{"formula": "silanol-terminated SiO₂ (α-cristobalite, (101) face) with 4.9 single ≡Si–OH sites per nm²", "case": "C atom (in C6H15HfO3; bonded to H, O and 2 C; one of 2 alike) of the adsorbed product of the step O-Hf(OiPr)3* + H2O → O-Hf(OH)(OiPr)2* + iPrOH (earlier: Hf(OiPr)4 monomer binds at O-H and loses OiPr as iPrOH), coverage 0.61 per nm²", "xc": "HSE06 ΔSCF on r2SCAN+rVV10 geometries", "remark": "not checked against measurements; the product may have lower forms", "core-level C 1s binding-energy shift (relative to C bonded to H, O and 2 C in gaseous Hf(OiPr)4) [eV]": 0.22}
{"formula": "clean Si(100)-p(2×2) with buckled dimers", "case": "C atom (in C4H10Ga; bonded to 3 H and C; one of 2 alike) of reacted GaEt3 (split into C4H10Ga (on Si) and C2H5 (on Si)), coverage 0.85 per nm²", "xc": "HSE06 ΔSCF on r2SCAN+rVV10 geometries", "remark": "not checked against measurements; other products may be lower", "C 1s BE shift from TEGa vapor (reference atom: C bonded to 3 H and C) [eV]": -0.86}
{"formula": "amorphous Al₂O₃ with 7.2 OH groups/nm²", "case": "C atom (bonded to H, 2 C and Co; one of 5 alike) of intact adsorbed CoCp(CO)2, coverage 0.90 per nm²", "xc": "r2SCAN ΔSCF on r2SCAN+rVV10 geometries", "remark": "not checked against measurements; one small patch, and a learned potential made the glass; the surface is metastable, as it has a lower form", "core-level C 1s binding-energy shift (relative to C bonded to H, 2 C and Co in gaseous CoCp(CO)2) [eV]": -0.23, "initial-state part of the C 1s shift (relative to C bonded to H, 2 C and Co in gaseous CoCp(CO)2) [eV]": 0.50, "final-state (screening) part of the C 1s shift (relative to C bonded to H, 2 C and Co in gaseous CoCp(CO)2) [eV]": -0.73}
{"formula": "clean Ru(0001)", "case": "C atom (bonded to H, 2 C and Mo; one of 5 alike) of intact adsorbed Mo(C6H6)2, coverage 0.99 per nm²", "xc": "r2SCAN ΔSCF on r2SCAN+rVV10 geometries", "remark": "not checked against measurements; partly dissociated, with a bond stretched by over 18%; at best metastable, as a reacted form is lower", "core-level C 1s binding-energy shift (relative to C bonded to H, 2 C and Mo in gaseous Mo(C6H6)2, after adding the adsorbate-free surface's work function) [eV]": -0.29, "initial-state part of the C 1s shift (relative to C bonded to H, 2 C and Mo in gaseous Mo(C6H6)2, after adding the adsorbate-free surface's work function) [eV]": 1.80, "final-state (screening) part of the C 1s shift (relative to C bonded to H, 2 C and Mo in gaseous Mo(C6H6)2, after adding the adsorbate-free surface's work function) [eV]": -2.09}